Simulation summary

r2SCAN with half a core hole run on a-InGaZnO4 (cooling rate 3 K/ps), O atom (neighbours Ga at 1.86 Å (which has 4 O), Zn at 1.94 Å (4 O), In at 2.09 Å (5 O)), defect-free, quenched sample 1, 1 eV broadening, energy scale calibrated to ZnO's measured peak (remark: not checked against measurements; a learned potential made the glass) finished: peak cross-section of the O K-edge absorption (1st of 4 peaks) = 0.99 Mb, peak cross-section of the O K-edge absorption (2nd of 4 peaks) = 1.03 Mb, peak cross-section of the O K-edge absorption (3rd of 4 peaks) = 0.55 Mb, peak cross-section of the O K-edge absorption (4th of 4 peaks) = 0.53 Mb